Within B2GP-PLYP-D3(BJ)//ωB97X-D3(BJ), gaseous GeMe2 (name: dimethylgermanium) (remark: not checked against measurements) is found to have a VDE of the anion of 0.54 eV.
Within CCSD(T)//ωB97X-D3(BJ), gaseous Mn(CO) (name: carbonylmanganese) (remark: not checked against measurements; spin-contaminated) is found to have a VDE of the anion of 1.12 eV.
Within ωB97M-V//ωB97X-D3(BJ), gaseous c-C4F8 (name: octafluorocyclobutane) (remark: not checked against measurements) is found to have a VDE of the anion of 1.84 eV.
gaseous MoCpH (name: (cyclopentadienyl)hydridomolybdenum) was studied in CCSD(T)//ωB97X-D3(BJ) (remark: not checked against measurements), where its VDE of the anion equals 1.21 eV.
gaseous MoBr(CO)2 (name: bromodicarbonylmolybdenum) was studied in r2SCAN-D4//ωB97X-D3(BJ) (remark: not checked against measurements), where its VDE of the anion equals 2.90 eV.
Within B2GP-PLYP-D3(BJ)//ωB97X-D3(BJ), gaseous MoOCl(NEt2) (name: chloro(diethylamido)oxomolybdenum) (remark: not checked against measurements) is found to have a VDE of the anion of 1.32 eV.
gaseous V(SiH3)Cl3 (name: trichloro(silyl)vanadium) was studied in CCSD(T)//ωB97X-D3(BJ) (remark: not checked against measurements; spin-contaminated), where its VDE of the anion equals 3.95 eV.
gaseous AlCl(NH3) (name: amminechloroaluminium) was studied in CCSD(T)//ωB97X-D3(BJ) (remark: not checked against measurements; the ion is at best metastable), where its anion VDE (anion is a weakly bound complex of fragments) equals 0.43 eV.
gaseous TaMe4 (name: tetramethyltantalum) was studied in B2GP-PLYP-D3(BJ)//ωB97X-D3(BJ) (remark: not checked against measurements), where its VDE of the anion equals 0.39 eV.
Within CCSD(T)//ωB97X-D3(BJ), gaseous Ni(OH) (name: hydroxonickel) (remark: not checked against measurements; a ground state's spin is unsure; spin-contaminated) is found to have a VDE of the anion of 1.23 eV.
Within r2SCAN-D4//ωB97X-D3(BJ), gaseous La(iPrCp) (name: (isopropylcyclopentadienyl)lanthanum) (remark: not checked against measurements) is found to have a VDE of the anion of 0.62 eV.
gaseous Ni(O2CH)2 (name: bis(formato)nickel) was studied in ωB97M-V//ωB97X-D3(BJ) (remark: not checked against measurements), where its VDE of the anion equals 2.29 eV.